## NiCuAl [#63]
DFT-r2SCAN results
rigidity modulus: 64 GPa
elastic modulus: 170 GPa

## Sr3Si2As4 [#15]
AMSET (on r²SCAN's bands) results
electron mobility μn in the solar cell: 49.7 cm2/V·s
μh in the photovoltaic cell: 23.6 cm2/V·s

## (0 1 5)-oriented TiPt2 surface [#71]
DFT-r2SCAN results
γ_surf: 2.10 J/m^2

## BiIrS [P213]
DFT-HSE06 results
calculated minimum direct energy gap: 1.80 eV
calculated density: 12.39 g/cm3
energy above the lowest-energy combination of other phases: -27 meV atom⁻¹
expt.: density = 12.41 g/cm³ (pyrite type, 298 K, ordered, X-ray density)